{"formula": "adsorbed CH3CH2CHCH2 on Ru(10-15)", "xc": "detailed balance with unit sticking on optB88-vdW//rev-vdW-DF2", "remark": "the same calculation in rev-vdW-DF2 missed its lab check on binding energies", "log10 k_des(200 °C) in s⁻¹": -2.6, "log10 k_des(300 °C) in s⁻¹": 0.9, "log10 k_des(400 °C) in s⁻¹": 3.4}
{"formula": "adsorbed BCl3 on Mo(110)", "xc": "detailed balance with unit sticking on RPBE//rev-vdW-DF2", "remark": "the same calculation in rev-vdW-DF2 missed its lab check on binding energies", "log10 k_des(200 °C) in s⁻¹": 6.9, "log10 k_des(300 °C) in s⁻¹": 8.5, "log10 k_des(400 °C) in s⁻¹": 9.6}
{"formula": "MoOCl4 adsorbed on the Si-terminated (10-11) surface of hexagonal MoSi2", "xc": "detailed balance with unit sticking on optB88-vdW//rev-vdW-DF2", "remark": "the same calculation in rev-vdW-DF2 missed its lab check on binding energies", "log10 k_des(200 °C) in s⁻¹": -15.7, "log10 k_des(300 °C) in s⁻¹": -9.8, "log10 k_des(400 °C) in s⁻¹": -5.7}